DFT results

## ScCuAl4Ge2 (No. 166), [0001], [11-20] shear strain component = +2.4%
r2SCAN results
calculated band gap: 0.00 eV

## rhombohedral sulfur (No. 148), external pressure of 1.5 GPa
DD-r2SCANH results
calculated band gap: 3.47 eV
experiment: S (Fddd) at ambient pressure: band gap = 2.65 eV (direct)

## C12H11Cl3CoN6 (P-1), at 1 GPa
r2SCAN+D3(BJ) results
calculated band gap: 1.96 eV

## InGa4AlN6 (P3), -0.5% uniaxial strain along [0001]
HSE06 results
calculated band gap: 3.05 eV